Calculated properties

| compound | symmetry | case | method | remark | substitution energy E_sub [eV] |
|---|---|---|---|---|---|
| ZrSn3S6Se2 | P3m1 | P substituting for S (site 4 of 6), 1 in 18 | r²SCAN+D3(BJ) | - | 2.30 |
| Al1 As4 Ga6 Sb3 | Cm, monoclinic | substitutional bismuth on the antimony site (site 3 of 3), site fraction 1/9 | GGA-PBEsol | - | 0.51 |
| hexagonal WSi2 | P6222, hexagonal | substitutional iridium on the tungsten site, site fraction 1/9 | N12 | doubtful: it includes the strain energy of another functional's geometry | 1.42 |
| As6 Co1 Pd1 | C2/m, monoclinic | substitutional germanium on the arsenic site (site 3 of 4), site fraction 1/24 | r²SCAN+rVV10 | - | -0.15 |
| ScAu2Al | Fm-3m | Cd substituting for Al, 1 in 8 | PET-OMAD-S (machine-learned potential) | - | 0.28 |
| C1 N3 Y8 | R-3m, rhombohedral | substitutional hafnium on the yttrium site (next to 3 N), site fraction 1/32 | r²SCAN | - | 0.48 |
| Al5 Fe4 Ni1 | P4/mmm, tetragonal | substitutional platinum on the nickel site, site fraction 1/4 | PET-OMat-S (machine-learned potential) | - | -0.65 |
| Hg3 Se2 Te1 | Pmm2, orthorhombic | substitutional arsenic on the tellurium site, site fraction 1/4 | HSE06 | doubtful: it includes the strain energy of another functional's geometry | 1.33 |